ZrCuGe in Pnma, relaxed using the r2SCAN functional, b the shortest axis and c the longest by HSE06 + Boltzmann transport with a constant mean free path (remark: the same calculation in r2SCAN missed its lab check) → apparent carrier density from the size of the mean Hall coefficient at 295 K 2.27 ×10²² cm⁻³, Hall mobility at 295 K per nm of mean free path 1.35 cm²/(V s)
Mo((CH3)3CN)(N(CH3)2) adsorbed on Si-terminated Mo3Si(110) by RPBE//rev-vdW-DF2 (remark: the same calculation in rev-vdW-DF2 missed its lab check) → formation energy (against Mo(s), CH4(g), NH3(g) and H2(g)) 5.93 eV